Calculated properties

Crystal & Symmetry & System & Functional & Remark & Surface energy [J/m²] \\
\hline
triclinic F$_3$Ga$_{15}$H$_2$K$_{15}$NO$_{28}$ & No. 1 & (001) slab & DFT (r2SCAN) & - & 0.60 \\
tetragonal CoNiSb$_2$Ti$_2$ & No. 115 & (112) slab, NM calculation & DFT (r2SCAN) & - & 1.42 \\
tetragonal GeO$_6$SnSr$_2$ & No. 87 & (103) slab & DFT (r2SCAN) & - & 1.22 \\
trigonal C$_3$NTa$_3$Zr$_2$ & No. 156 & (10-12) slab & DFT (r2SCAN) & - & 2.51 \\
trigonal HfHo$_2$Os$_4$Re$_4$Sc & No. 156 & (01-11) slab & DFT (r2SCAN) & - & 2.69 \\
CuPN2 & I-42d & (112) surface & DFT (r2SCAN) & may be polar & 1.63 \\
rhombohedral AlBe$_3$CuO$_5$ & No. 160 & (10-14) slab & DFT (r2SCAN) & - & 1.68 \\
hexagonal Au$_3$CuSi$_4$Y$_4$ & No. 194 & (10-12) slab & DFT (r2SCAN) & - & 1.43 \\
orthorhombic Au$_4$CuK & No. 65 & (110) slab & DFT (r2SCAN) & - & 0.75 \\
InGa4Sb5 & I-4 & (130) surface & DFT (r2SCAN) & - & 0.61 \\
cubic Ac$_3$GeN & No. 221 & (210) slab & DFT (r2SCAN) & perhaps lowered by a distortion & 0.56 \\
orthorhombic GaSiTa & No. 43 & (113) slab & DFT (r2SCAN) & - & 2.03 \\
Zn2BPN4 & I-4 & (112) surface & DFT (r2SCAN) & - & 1.96 \\
monoclinic Al$_5$Ba$_3$KO$_{12}$SiTe & No. 3 & (10-1) slab & DFT (r2SCAN) & - & 1.10 \\
BeSnP2 & I-42d & (116) surface & DFT (r2SCAN) & - & 1.07 \\
monoclinic N$_{16}$YZr$_{11}$ & No. 6 & (30-2) slab & DFT (r2SCAN) & - & 1.65 \\
monoclinic CaHfLaLuO$_6$ & No. 7 & (112) slab & DFT (r2SCAN) & - & 1.35 \\
antiperovskite AlLa$_3$N & No. 221 & (110) slab & DFT (r2SCAN) & - & 0.98 \\
PrScO3 & Pnma & (001) surface & DFT (r2SCAN) & - & 1.46 \\
WMoTeSe3 & P3m1 & (0001) surface & DFT (r2SCAN) & - & 0.04 \\
monoclinic RuSi$_2$ & No. 12 & (10-1) slab & DFT (r2SCAN) & - & 1.74 \\
ScRu2Ga & Fm-3m & (311) surface & DFT (r2SCAN) & - & 1.81 \\
Y6Pt7Cu & R-3 & (41-50) surface & DFT (r2SCAN) & - & 1.28 \\
monoclinic BiO$_2$Rb & No. 15 & (130) slab & DFT (r2SCAN) & - & 0.27 \\